Computed values

clean (0001) surface of ruthenium, surface Ru atom (bonded to 9 Ru, and to Ti of the adsorbate; 0.1 Å below the adsorbate-free surface's top heavy atom) beside intact adsorbed TiCl4, at a coverage of 0.99/nm² by RPBE ΔSCF on r2SCAN+rVV10 geometries (remark: its lab check passed, but had no case like this) => EB(Ru 3d5/2) (EF = 0, calibrated to one experimental line) 279.55 eV, Ru 3d5/2 BE shift from the substrate signal -0.45 eV
gaseous Mo(NtBu)F2⁻, doublet, anion of: (tert-butylimido)difluoromolybdenum by r2SCAN-D4//ωB97X-D3(BJ) => quartet-state electronic energy with respect to the doublet state 0.26 eV
freestanding (100)-oriented cubic fluorite CeO₂ (Fm-3m) film 6 cation layers thick, NH₃ coverage of 1 per 29 Å² on each side by r2SCAN+rVV10 (remark: the same calculation in HSE06 missed its lab check; sensitive to the arrangement of H; the k-mesh can miss a band edge) => mean bulk-based ionization potential (IP) of the top and bottom surfaces 6.38 eV
SiH* + * → H* + Si* on Cu(111), with * a surface site by rev-vdW-DF2 => Si-H separation at the saddle point for the dissociating bond 2.04 Å, modulus of the imaginary harmonic frequency of the transition structure on a rigid slab 429 cm^-1, net QTAIM charge on the adsorbate in the transition state 0.09 e, ZPE difference between transition state and initial state -0.07 eV
C–C scission C2(a) → 2 C(a) on the Ir(111) slab by optB88-vdW//rev-vdW-DF2 (remark: the same calculation in rev-vdW-DF2 missed its lab check) => activation energy from the adsorbed reactant 0.94 eV
2H-MoSe2 (P63/mmc) with Cl on 2.08% of the Se sites (6.7×10²⁰ cm⁻³), bulk layered crystal, periodic array of neutral dopants, at the undoped r2SCAN+rVV10 lattice, no spin-orbit coupling by r2SCAN on r2SCAN+rVV10 geometries (remark: the same calculation in HSE06 missed its lab check) => m*_opt (undoped host, rigid bands, same electron concentration) 0.677 m0, unscreened ħω_p (undoped host, rigid bands, same electron concentration) 1.17 eV
gas-phase dissociation Hf(OMe)4(NCMe)⁺ → Hf(OMe)3(NCMe) + OCH3⁺ (rearranged), NCMe: acetonitrile by ωB97M-V//ωB97X-D3(BJ) (remark: not checked against measurements) => ΔE_diss(0 K) 3.57 eV
wurtzite ZnO (P63mc), N on O's site, net spin 2 μB at charge +3 and 1 μB at charge +2 by DD-r2SCAN + one-dimensional multiphonon theory with HSE06 coupling (remark: one charge is never the lowest (negative U); the repulsion is overstated; such values missed their lab check badly, and real capture can be far faster) => direct MPE hole capture cross section at 300 K (initial charge +2) 2.1e-20 cm²